Computed values

We ran r²SCAN, from the optical spectrum on tetragonal Y3Au2 in #127 and found that its conduction-electron plasma energy is 2.17 eV.

When hexagonal CsLi(NH2)2 in #180 is calculated with an optimally tuned hybrid with spin-orbit coupling, the theoretical energy gap is 5.36 eV.

We ran r2SCAN meta-GGA on monoclinic NaRh2NbO6 in #12 and found that its calculated density is 5.17 g/cm³, its ΔE vs. competing phases is 120 meV atom⁻¹ and its E_coh is 5.24 eV/atom.

When tetragonal ThRhSi in #109 is calculated with r2SCAN meta-GGA, the calculated density is 9.64 g/cm³, the ΔE vs. competing phases is 18 meV atom⁻¹, the E_coh is 6.40 eV/atom and the density of states at the Fermi level is 0.64 per eV per atom.